First-principles data

Q: What does B3LYP-D4/C-PCM with no outer waters give for the water-solvated [Pb(C3H2O4)(H2O)3] complex (distorted seesaw, singlet, ligand bound by 1 carboxyl O; ligand, in any protonation state: malonate)?
A: The bond distance between the lead centre and the carboxyl O donor atom is 2.365 Å, the min. Pb–water bond length is 2.479 Å and the greatest lead–oxygen bond length to an aqua ligand is 2.598 Å.